DFT results

HSE06 run on amorphous Ga-Zn-O with Ga:Zn = 5:1, O vacancy with one H 2.5 Å away (charge 0; as H on metal; the missing O was bonded to 2 Ga and 1 Zn; the metals nearest to the vacant site are Ga at 1.7 Å, Ga at 1.8 Å, Zn at 2.4 Å, Ga at 2.9 Å and Ga at 3.1 Å) (remark: not checked against measurements; a learned potential made the glass) finished: relative energy E_rel (zero at the mean of the two neighboring charge states, positive for a never-stable form) = 2.28 eV
harmonic transition-state theory on optB88-vdW//rev-vdW-DF2 run on reaction Ru(C6H6)(chd)* → Ru(chd)* + C6H6* on Al-terminated RuAl(100) precovered with 16.1 H per nm², 1.61 nm² cell, chd: 1,3-cyclohexadiene (remark: the same calculation in rev-vdW-DF2 missed its lab check on clean surfaces' barriers; any barrier to entering the layer is left out; DFT didn't follow the whole path; may be too fast, as any rise to the separated fragments isn't counted) finished: log₁₀ of the reaction probability per gas-surface collision at 300 °C, without blocking by the layer = -0.9